DFT results

Na$_2$Si$_2$O$_5$ with an amorphous structure, one triplet O2 molecule, at one cell's bottleneck, in a ring of 3 Na, 3 Si and 6 O atoms, centred 1.8 Å from the nearest atom of the undisturbed glass, closest contact O to Na 2.35 Å / r2SCAN+rVV10 (remark: not checked against measurements; a learned potential made the glass; bonds of the glass change; the search can miss sites where the gas takes an electron or reacts; one of the path's saddles is unconfirmed, so the barrier may be too low) / activation energy of permeability (peak of the lowest-barrier path across the glass, gas-phase reference): 0.71 eV / E$_a$ for diffusion (highest transition state on the easiest route through the glass vs. the most stable site): 0.86 eV / zero-point contribution to the permeation barrier: 0.04 eV
GeSe with an amorphous structure, one H2 molecule, at one cell's bottleneck, in a ring of 9 Ge and 4 Se atoms, centred 1.87 Å from the nearest atom of the undisturbed glass, closest contact H to Se 2.27 Å / r2SCAN on r2SCAN+rVV10 geometries (remark: not checked against measurements; a learned potential made the glass) / activation energy of permeability (peak of the lowest-barrier path across the glass, gas-phase reference): 0.83 eV / E$_a$ for diffusion (highest transition state on the easiest route through the glass vs. the most stable site): 0.58 eV
Si$_4$O$_5$N$_2$ with an amorphous structure, one H2O molecule, at one cell's bottleneck, in a ring of 7 Si, 3 N and 4 O atoms, centred 2.07 Å from the nearest atom of the undisturbed glass, closest contact H to O 1.73 Å / rev-vdW-DF2 on r2SCAN+rVV10 geometries (remark: not checked against measurements; a learned potential made the glass; for the intact gas, which may also react with the glass; a lower path may be missing) / activation energy of permeability (peak of the lowest-barrier path across the glass, gas-phase reference): 1.00 eV / E$_a$ for diffusion (highest transition state on the easiest route through the glass vs. the most stable site): 1.56 eV
TiSi$_2$O$_6$ with an amorphous structure, one CO molecule, at one cell's bottleneck, in a ring of 1 Ti, 7 Si and 8 O atoms, centred 1.7 Å from the nearest atom of the undisturbed glass, closest contact O to O 2.58 Å / rev-vdW-DF2 on r2SCAN+rVV10 geometries (remark: not checked against measurements; a learned potential made the glass) / activation energy of permeability (peak of the lowest-barrier path across the glass, gas-phase reference): 1.08 eV / E$_a$ for diffusion (highest transition state on the easiest route through the glass vs. the most stable site): 1.56 eV
OSG network (SiCOH) of composition Si$_{22}$C$_{22}$O$_{33}$H$_{66}$ with as many CH3 groups as silicon atoms, one Kr atom, at one cell's bottleneck, centred 1.96 Å from the nearest atom of the undisturbed glass, closest contact Kr to H 2.66 Å / rev-vdW-DF2 on r2SCAN+rVV10 geometries (remark: not checked against measurements; the glass is a bond-switching model) / activation energy of permeability (peak of the lowest-barrier path across the glass, gas-phase reference): 0.83 eV / E$_a$ for diffusion (highest transition state on the easiest route through the glass vs. the most stable site): 0.97 eV
MgSiO$_3$ with an amorphous structure, one Kr atom / r2SCAN+rVV10 (remark: not checked against measurements; a learned potential made the glass; in some cells a lower path may be missing, or counted from a lower form of the glass, or one of the path's saddles is unconfirmed, so the barrier may be too low) / median permeation barrier over 5 cells (highest point on the lowest-barrier path through the glass, relative to the free gas): 4.19 eV / zero-point-corrected permeation barrier (maximum along the most favorable pathway through the glass, referenced to the isolated gas-phase species, median of 5 simulation cells): 4.21 eV / activation energy for diffusion, from the most stable site to the top of the easiest path through the glass (median of 5 cells): 3.77 eV / ZPVE-corrected diffusion energy barrier (top of the easiest percolation path through the glass, lowest-energy site taken as zero, median over 5 cells): 3.77 eV
amorphous LaAlO3, one H2 molecule, at one cell's bottleneck, in a ring of 1 Al, 3 La and 4 O atoms, centred 1.83 Å from the nearest atom of the undisturbed glass, closest contact H to O 1.89 Å / r2SCAN on r2SCAN+rVV10 geometries (remark: not checked against measurements; a learned potential made the glass; for the intact gas, which may also react with the glass; a lower path may be missing) / activation energy of permeability (peak of the lowest-barrier path across the glass, gas-phase reference): 1.46 eV
amorphous La2Si2O7, one N2 molecule, at one cell's bottleneck, in a ring of 4 La, 1 Si and 5 O atoms, centred 0.95 Å from the nearest atom of the undisturbed glass, closest contact N to O 2.40 Å / PBE0-D3(BJ) on r2SCAN+rVV10 geometries (remark: not checked against measurements; a learned potential made the glass; bonds of the glass change; a lower path may be missing) / activation energy of permeability (peak of the lowest-barrier path across the glass, gas-phase reference): 2.51 eV / E$_a$ for diffusion (highest transition state on the easiest route through the glass vs. the most stable site): 1.95 eV
Al$_3$O$_3$N with an amorphous structure, one triplet O2 molecule, at one cell's bottleneck, centred 1.4 Å from the nearest atom of the undisturbed glass, closest contact O to Al 2.03 Å / PBE0-D3(BJ) on r2SCAN+rVV10 geometries (remark: not checked against measurements; a learned potential made the glass; bonds of the glass change; the search can miss sites where the gas takes an electron or reacts; for the intact gas, which may also react with the glass; the gas reacts beyond the saddle; the gas is partly an ion, which semilocal DFT favours; some of the gas's spin passes to the glass) / activation energy of permeability (peak of the lowest-barrier path across the glass, gas-phase reference): 4.58 eV
GeSe$_2$ with an amorphous structure, one CO molecule, at one cell's bottleneck, centred 2.44 Å from the nearest atom of the undisturbed glass, closest contact C to Se 2.56 Å / r2SCAN on r2SCAN+rVV10 geometries (remark: not checked against measurements; a learned potential made the glass; a lower path may be missing) / activation energy of permeability (peak of the lowest-barrier path across the glass, gas-phase reference): 1.04 eV
HfAl$_2$O$_5$ with an amorphous structure, one Ar atom, at one cell's bottleneck, in a ring of 4 Al, 2 Hf and 6 O atoms, centred 1.37 Å from the nearest atom of the undisturbed glass, closest contact Ar to Al 2.30 Å / rev-vdW-DF2 on r2SCAN+rVV10 geometries (remark: not checked against measurements; a learned potential made the glass; bonds of the glass change; the top is approximate, as no saddle converged) / activation energy of permeability (peak of the lowest-barrier path across the glass, gas-phase reference): 5.42 eV / E$_a$ for diffusion (highest transition state on the easiest route through the glass vs. the most stable site): 3.78 eV
GeS$_2$ with an amorphous structure, one CH4 molecule, at one cell's bottleneck, centred 2.38 Å from the nearest atom of the undisturbed glass, closest contact H to S 2.37 Å / PBE0-D3(BJ) on r2SCAN+rVV10 geometries (remark: not checked against measurements; a learned potential made the glass; the top is approximate, as no saddle converged) / activation energy of permeability (peak of the lowest-barrier path across the glass, gas-phase reference): 0.74 eV / E$_a$ for diffusion (highest transition state on the easiest route through the glass vs. the most stable site): 0.98 eV